DFT results

Within r2SCAN+rVV10, the ligand transfer F* + HCl → Cl* + HF, which hands Cl to a top Sn atom (originally bonded to 5 O and 1 F) on fluorinated rutile SnO₂(110) slab with 9.3 surface F per nm² (in-plane supercell area: 1.29 nm2) (remark: this method missed its lab check on barriers; sensitive to the slab's thickness) is found to have an activation energy from the adsorbed state of 0.86 eV, a transition-state energy relative to the separated reactants of 0.53 eV, an energy barrier of the back reaction from the adsorbed products of 1.16 eV and an overall activation energy with desorption included, taken as the largest climb from any state to a later one of 0.86 eV.
Ni(dmap)2 adsorbed on Ni/Si-terminated NiSi(111) precovered with 13.0 Si per nm² (1.54 nm² cell, dmap: 1-dimethylamino-2-propoxide) was studied in rev-vdW-DF2 (remark: this method missed its lab check on clean surfaces; an adsorbed state may be short-lived; the search may have missed a lower arrangement of the layer; the clean surface was searched harder than the layer; it binds differently on the clean surface), where its adsorption energy penalty vs. the clean surface (positive = weaker binding) equals 2.97 eV.
Within HSE06, the Nb–La complex (Nb_Zr–La_Zr) in monoclinic ZrO₂ (charge +1, spin 1/2, about C1 symmetry, nucleus: La with 7 O at 2.31 to 2.43 Å, part of the defect, 4.39 Å from the atom with the most spin) (remark: a lower, rearranged state exists; the isotropic part lacks core polarization) is found to have a smallest-magnitude principal value of the ¹³⁹La hyperfine tensor of 79.5 MHz, an intermediate-magnitude principal value of the HFC tensor A(¹³⁹La) of 80.2 MHz and a largest-magnitude principal value of the HFC tensor A(¹³⁹La) of 190 MHz.
A H interstitial defect neighboring vanadium on the Si site in 4H-SiC (4H polytype, charge +2, on the Si site with 4 C at 1.88 to 1.89 Å, atom: Si with 4 C at 1.84 to 1.97 Å and 1 V at 2.52 Å, 2.5 Å from the defect) was studied in HSE06 ΔSCF on r2SCAN geometries (remark: such values missed their lab check; the frozen core may make Si's shifts 10 to 20% too large), where its silicon 2p core-electron binding energy minus its value at the same site in the defect-free lattice equals 1.19 eV and its Si 2p BE shift referenced to the mean over Si sites in the pristine host equals 1.21 eV.
Reacted XeF2 (split into Xe (with no bond to the surface) and 2 × F (on Si)) on Cl/Si(111) (1 ML, one Cl on each top Si) (coverage = 0.87/nm2) was studied in r2SCAN on r2SCAN+rVV10 geometries (remark: other products may be lower), where its E_vac(with adsorbate) − E_vac(without adsorbate) equals 0.29 eV.
Within r²SCAN, the recoil ejection of HfF from the surface of fluorinated monoclinic HfO₂ (001) bearing 7.6 bridge-bonded F/nm², then modified by 0.9/nm² substitutions of 2 F for an O (outward normal recoil of the whole HfF group, 3 Hf-O and 3 Hf-F bonds to the surface, Hf 1.70 Å below the highest atom, 1.06 nm² cell at 0 K) is found to have an average net atomic charge (Bader) per O atom bonded to it before the recoil is applied of -1.32 e.
Within ωB97X-D3(BJ), the transition state of the gas-phase abstraction Ir(Me-amd)(CO)2 + NH2 → Ir(CH3NC(CH3)NCH2)(CO)2 + NH3 (doublet path; Me-amd: N,N'-dimethylacetamidinate) is found to have an imaginary frequency magnitude of 493 cm^-1, an Ir–N bond length (additional bond between the reactants) of 2.06 Å, a Mayer bond order (MBO) of the additional Ir–N bond linking the reactants of 0.70, a sum of Hirshfeld charges on the atoms of the first reactant of 0.10 e and a net unpaired spin population on the atoms from the first reactant of 0.88.
The etch step (*Cl)2(*O)TiCl2 → the surface without it + TiCl4(g) (TiCl4 leaving; once the site has reacted with 4 HCl) on bare anatase TiO₂(001) surface (in-plane supercell area: 1.28 nm2) was studied in RPBE//r2SCAN+rVV10 (remark: not checked against measurements; other bonds change too; the surface is metastable, as it has a lower form), where its E_rxn to the isolated products equals 0.33 eV and its desorption energy of the gaseous reaction product equals -0.34 eV.
the reaction SiHCl3* → SiHCl2* + Cl* on Ru/Si-terminated CsCl-type RuSi(110) precovered with 7.2 Cl per nm² (0.97 nm² cell) was studied in harmonic transition-state theory on rev-vdW-DF2 (remark: this method missed its lab check on clean surfaces' barriers; the layer rearranges into a higher form than its reference, and a lower one may exist; an adsorbed state may be short-lived; the surface itself rearranges; DFT didn't follow the whole path), where its log10 of the reverse reaction rate per site in s⁻¹ at unit coverages and 300 °C equals 1.5.
Within TASK, a vacant O site with 2 additional H near the a-HfO₂/a-SiO₂ interface (model #2) (in the amorphous HfO₂, 1.0 Å away from interface 1) (remark: one site in one model; the passivant doesn't stay bonded at the defect; a nearby site is lower; a lower state of another sort isn't counted; the same calculation in HSE06 missed its lab check) is found to have a defect level (+4/+2) above EV of a-HfO₂ of 2.40 eV.
Within r²SCAN, a Zn atom (bonded to 4 O; 3.60 Å from the defect) at an O vacancy holding two H (charge 0; as two H on metals; the missing O was bonded to 2 Ga and 2 Zn; nearest metals Ga at 2.2 Å, Ga at 2.4 Å, Zn at 2.5 Å, Zn at 2.6 Å and Ga at 3.6 Å) in amorphous Ga-Zn oxide (Ga:Zn = 2:1) (remark: such values missed their lab check; a learned potential made the glass) is found to have a QCC C_Q for Zn-67 of 25.6 MHz and a ηQ of 0.48.
Within r2SCAN+rVV10, a single Ge adatom on Ge(100)-(2×1), with one H on each dimer atom is found to have a d(ad–Ge), shortest, most stable site of 2.45 Å, a height above the topmost atom of the clean surface at the most stable adsorption site of 0.12 Å, a QTAIM (Bader) charge at the minimum-energy site of 0.23 e and a size of the adatom's Hirshfeld spin moment at its lowest-energy binding site of 0.00 μ_B.
Within HISS, interstitial H near the interface of amorphous HfO2 on amorphous InGaZnO4 (5.8 Å into the amorphous InGaZnO4 from interface 1, bonded to 1 O at charge +1, bonded to 1 Ga + 1 In + 1 Zn at charge -1, Fermi level at the VBM of amorphous InGaZnO4, against H2 molecules) (remark: one site in one model; its depth differs with its charge; not checked against measurements) is found to have a formation energy, charge state -1 of 4.29 eV.
Within RPBE + harmonic transition-state theory on rescaled r2SCAN geometries and vibrations, migration of the O interstitial in TiTaN₂ [I4₁/amd] (kick-out path with O replacing lattice N, fastest axis [001], H₂O and H₂ partial pressures of 1 bar each, dilute limit, compound formation neglected) (remark: not checked against measurements; the real crystal is probably full of vacancies, unlike this ideal one; one saddle of the network is mostly a move of host atoms, with an assumed prefactor) is found to have a log₁₀ of the permeability Φ (atoms m⁻¹ s⁻¹) at 100 °C of -44.8, a log₁₀ of the permeability Φ (atoms m⁻¹ s⁻¹) at 400 °C of -15.9 and a log₁₀ of the permeability Φ (atoms m⁻¹ s⁻¹) at 800 °C of -2.4.
Within rev-vdW-DF2, an adatom of Ni on the S face on free-standing monolayer WSSe (Janus 2H) (remark: not checked against measurements) is found to have a binding energy of the free neutral atom to the sheet (positive if bound) of 3.24 eV.
Within r2SCAN+rVV10 on rescaled r2SCAN geometries, F trapped at a vacancy of N in Ti2CN [I41/amd] (F next to 6 Ti, including the vacancy's formation, F taken from HF with release of H2, removed N referred to the pure element) (remark: not checked against measurements) is found to have a dissolution energy neglecting zero-point vibrations of 1.85 eV and an impurity solution energy after r2SCAN zero-point correction of 1.79 eV.
CoSi₂ [Fm-3m] (fluorite structure, hydrostatically stretched to 2 GPa tension then sheared on (001) along [110], all other stresses relaxed, zero strain and stress at the stretched state) was studied in r²SCAN (remark: the structure may change to another form before the highest stress; past the first instability in r2SCAN), where its ε⊥ (normal to the slip plane) at shear strain γ = 14.9% equals -1.4 %, its ε⊥ (normal to the slip plane) at shear strain γ = 15.8% equals -1.5 %, its ε⊥ (normal to the slip plane) at shear strain γ = 17.5% equals -1.5 %, its ε⊥ (normal to the slip plane) at shear strain γ = 21% equals -1.4 %, its ε⊥ (normal to the slip plane) at shear strain γ = 24.5% equals -1.2 % and its ε⊥ (normal to the slip plane) at shear strain γ = 28% equals -0.8 %.
In on Ni's site in amorphous Ni60Nb40 (mean over sites) was studied in PBEsol on r2SCAN geometries (remark: not checked against measurements; a learned potential made the glass; only 2 sites gave a value), where its substitution energy with bulk In and bulk Ni as reference states equals 1.22 eV.
the gas-phase dissociative ionization e⁻ + Sc(iPr)Cl2 → ScCl2⁺ + iPr + 2 e⁻ was studied in r2SCAN-D4//ωB97X-D3(BJ) (remark: not checked against measurements), where its thermochemical threshold at 0 K equals 9.56 eV.
Within HSE06 on r2SCAN geometries, a Zn atom (bonded to 5 O; 3.04 Å from the defect) at interstitial H (charge -1; as a hydroxyl; nearest metals Zn at 2.5 Å, Ga at 2.5 Å, Zn at 2.6 Å, Zn at 2.7 Å and Zn at 3.0 Å) in amorphous Ga-Zn-O with Ga:Zn = 1:2 (remark: such values missed their lab check; a learned potential made the glass; metals trap two of the electrons, and in HSE06 such forms are almost never as stable as charge +1; includes a lasting rearrangement of the glass) is found to have a QCC C_Q for Zn-67 of 21.4 MHz.
the reaction Ti(CH3CH(CH3)O)(CH3C(CH3)O)* → Ti(CH3CH(CH3)O)* + CH3C(CH3)O* on Si/Ti-terminated Ti5Si3(0001) was studied in harmonic transition-state theory on optB88-vdW//rev-vdW-DF2 (remark: the same calculation in rev-vdW-DF2 missed its lab check on barriers; the program warned about an electronic state; the saddle has no imaginary mode on a rigid slab), where its log10(k1/s⁻¹), forward step, T = 200 °C equals 7.0, its log10(k1/s⁻¹), forward step, T = 300 °C equals 8.0, its log10(k1/s⁻¹), forward step, T = 400 °C equals 8.6 and its log10 of the reverse reaction rate per site in s⁻¹ at unit coverages and 300 °C equals 8.9.
A Zn atom (neighbours O at 1.89, 1.95, 2.03 and 2.08 Å; nearest metal Ga at 2.99 Å; 3.84 Å from the defect) at interstitial H (charge +1; as a hydroxyl; nearest metals Ga at 2.3 Å, Zn at 2.3 Å, Ga at 2.7 Å, Ga at 3.0 Å and Ga at 3.6 Å) in amorphous Ga-Zn oxide (Ga:Zn = 5:1) was studied in r²SCAN (remark: such values missed their lab check; a learned potential made the glass; the sign means little, as η is near 1), where its QCC C_Q for Zn-67 equals 18.4 MHz and its ηQ equals 0.90.
An O atom (bonded to 2 In and 2 Ga at 1.84 to 2.43 Å) in amorphous In-Ga oxide (In:Ga = 2:1) (defect-free, quenched sample 4) was studied in r²SCAN (remark: such values missed their lab check; a learned potential made the glass), where its C_Q(¹⁷O) equals 2.91 MHz and its ηQ equals 0.09.
A C atom (in CH3In; bonded to 3 H and In) of reacted InMe3 (split into CH3In (on N) and 2 × CH3 (on Si)) on bare (10-10) face of beta-Si₃N₄ (coverage = 0.76/nm2) was studied in r2SCAN ΔSCF on r2SCAN+rVV10 geometries (remark: its lab check passed, but had no case like this; other products may be lower), where its EB(C 1s) (adsorbate-free surface E_vac = 0, calibrated to one experimental line) equals 290.81 eV.